Simulation summary

CdAgF₃ [Pm3̄m, No. 221] / PET-OMat-S (machine-learned potential) / bulk modulus 60 GPa